Calculated properties

NTa2 in P-31m, Ca diffusing by the vacancy mechanism, replacing tantalum, with a tantalum-site vacancy as its partner by r²SCAN (remark: not checked against measurements; activation energies built on it missed their lab check) => in-plane migration barrier, (001) plane 3.90 eV, upper bound on the migration barrier for three-dimensional diffusion 4.45 eV, highest saddle-point energy for solute jumps, relative to the most stable solute–vacancy pair 2.07 eV
theta-TaN in P-6m2, Au migration by the vacancy mechanism, path: the lowest for long-range travel within one plane, on Ta's site, paired with a vacancy of Ta by r²SCAN (remark: not checked against measurements) => Em 3.07 eV